Calculated properties

Calculations on a Se vacancy near the interface of amorphous HfO2 on monolayer WSe2 (1.6 Å into the monolayer WSe2 from interface 1, at a site bonded to 3 W) with r2SCAN+rVV10 (remark: one site in one model; one charge is only metastable; the same calculation in HSE06 missed its lab check) yield a thermodynamic charge transition level ε(-1/-2) relative to the valence band maximum of monolayer WSe2 of 1.46 eV.